Computed values

| formula | symmetry | case | lab value | functional | result |
|---|---|---|---|---|---|
| LiNb₂Pd | P4/nmm | spin-orbit: if heavy | - | anisotropic Eliashberg theory in r2SCAN | anisotropic Eliashberg Tc (r2SCAN, with any spin-orbit correction) 4.4 K |
| Ag₂InBO₄ | I4̄ | - | - | HSE | HSE06 maximum zone-center phonon frequency without the non-analytical term correction 849 cm^-1; HSE06 IIR of the most intense line 2800 km/mol per formula unit; HSE06 total integrated infrared absorption intensity per unit volume 58.95 km/mol per Å³; HSE06 IR intensity ratio I_max/ΣI 48 %; wavenumber of the most intense infrared band calculated with HSE06 849 cm^-1 |
| Zr₄C₃ | C2/m | spin-orbit: if heavy | - | r²SCAN | r2SCAN electron-phonon resistivity at room temperature in the lowest-resistivity direction, including any SOC correction 16.08 μΩ·cm; resistivity anisotropy ρ_max/ρ_min (r2SCAN, with any spin-orbit correction) 2.50; r2SCAN Ziman electron-phonon resistivity at 77 K, SOC-corrected where applicable 1.64 μΩ·cm; phonon-limited TCR at room temperature (r2SCAN, including any SOC correction) 0.470 % per K; τ_Drude (300 K, r2SCAN, SOC-corrected where applicable) 15.6 fs; r²SCAN intraband plasma frequency with spin-orbit coupling correction, if any 3.68 eV |
| MgBe₄Te₄S | P3m1 | - | - | r2SCAN+rVV10 | calculated smallest direct gap 3.02 eV |
| TiCo₄In₁₁ | P2/m | - | - | r²SCAN | density 7.98 g/cc; energy above the lowest-energy combination of other phases 72 meV atom⁻¹; E_coh per atom 3.12 eV atom⁻¹; N(EF) 0.28 per eV per atom |
| NaTaO₂ | P6₃/mmc | - | - | r²SCAN | shear modulus μ 119 GPa; elastic modulus 291 GPa |
| CuAl₄ | I4/mmm | - | - | GGA-PBEsol | V/N 14.9 Å3/atom |
| LaSbO | P2₁/m | - | - | r²SCAN | V/N 23.8 Å3/atom |
| PtTe2 | P-3m1 | - | density = 10.16 g/cm³ (moncheite) | optB86b-vdW | density 9.96 g/cc; energy above the lowest-energy combination of other phases -72 meV atom⁻¹; N(EF) 0.46 per eV per atom |
| TiTa₂O₃ | P4/mmm | - | - | r2SCAN+U | formation energy from the elements -2.37 eV atom⁻¹ |
| Be₆Si₅O₁₂ | I4̄3m | - | - | r²SCAN | formation energy from the elements -2.70 eV atom⁻¹ |
| Fe₅IrB₂ | Amm2 | - | - | r²SCAN | V/N 10.5 Å3/atom |